Simulation summary

Q: What does PBEsol on HSE06 geometries give for substitutional nickel on the silicon site (Ni$_{\mathrm{Si}}$) in 3C-SiC (3C polytype, charge 0, spin 1, about Cs symmetry, nucleus: C with 3 Si at 1.86 to 1.87 Å and 1 Ni at 1.96 Å, 1.96 Å from the atom with the most spin, mean of 2 alike)?
A: The A$_{iso}$(¹³C) is 16.6 MHz, the ¹³C anisotropic hyperfine parameter b (A∥ = a + 2b) is 9.61 MHz and the net spin within the atom's Voronoi cell is 0.227 electrons.

Q: What does DD-PBE0 on HSE06 geometries give for an aluminum-vacancy complex (Al$_{\mathrm{C}}$–V$_{\mathrm{C}}$) in diamond (C) (charge 0, spin 1/2, about Cs symmetry, nucleus: C with 4 C at 1.53 to 1.54 Å, 5.17 Å from the atom with the most spin, mean of 2 alike)?
A: The A$_{iso}$(¹³C) is 7.90 MHz, the ¹³C anisotropic hyperfine parameter b (A∥ = a + 2b) is 2.06 MHz and the net spin within the atom's Voronoi cell is 0.014 electrons.

Q: What does r²SCAN on HSE06 geometries give for the carbon–carbon complex (C$_{\mathrm{B}}$–C$_{\mathrm{B}}$) in BN (F$\bar{4}$3m) (charge -1, spin 1/2, about C1 symmetry, nucleus: C with 1 C at 1.45 Å and 3 N at 1.47 to 1.49 Å, part of the defect, 1.45 Å from the atom with the most spin) (remark: this charge is never the stable one; in a test radical the isotropic part was over 25% off the all-electron value)?
A: The A$_{iso}$(¹³C) is -20.4 MHz and the ¹³C anisotropic hyperfine parameter b (A∥ = a + 2b) is -3.29 MHz.